First-principles data

RuRh (R-3m) by PBE => in-plane ρλ product 3.845 10⁻¹⁶ Ω m², c-axis resistivity scaling figure of merit (ρ0λ) 4.818 10⁻¹⁶ Ω m²
B2 CoAl (Pm-3m), ε_biax = +1.5% in the (111) plane by r2SCAN => in-plane ρλ product 19.84 10⁻¹⁶ Ω m², c-axis resistivity scaling figure of merit (ρ0λ) 20.85 10⁻¹⁶ Ω m², E_strained − E_unstrained 7.111 meV/atom, average in-plane normal stress (+ tensile, − compressive) 6.590 GPa
Ag (Fm-3m), -3% biaxial strain in the (001) plane by PBE+D3(BJ) => in-plane ρλ product 8.367 10⁻¹⁶ Ω m², c-axis resistivity scaling figure of merit (ρ0λ) 8.255 10⁻¹⁶ Ω m², average in-plane normal stress (+ tensile, − compressive) -3.566 GPa
TiAgNiAl (P4mm), on the lattice of TiRuNiAl by PBEsol => in-plane ρλ product 11.52 10⁻¹⁶ Ω m², c-axis resistivity scaling figure of merit (ρ0λ) 11.22 10⁻¹⁶ Ω m²
Au₂CuAl (I-4m2) by r2SCAN => in-plane ρλ product 10.60 10⁻¹⁶ Ω m², c-axis resistivity scaling figure of merit (ρ0λ) 15.47 10⁻¹⁶ Ω m², Poisson's ratio (Voigt–Reuss–Hill average) 0.424
RuMo (P-3m1), lattice parameters set to RuIr values by PBEsol => in-plane ρλ product 5.133 10⁻¹⁶ Ω m², c-axis resistivity scaling figure of merit (ρ0λ) 9.428 10⁻¹⁶ Ω m²
Ta₂RuAl (I4/mmm), lattice parameters set to Ta₂RuCu values by PBEsol => in-plane ρλ product 8.176 10⁻¹⁶ Ω m², c-axis resistivity scaling figure of merit (ρ0λ) 4.984 10⁻¹⁶ Ω m²
TiTaC2 (P4/mmm) by PBEsol => in-plane ρλ product 9.211 10⁻¹⁶ Ω m², c-axis resistivity scaling figure of merit (ρ0λ) 9.120 10⁻¹⁶ Ω m²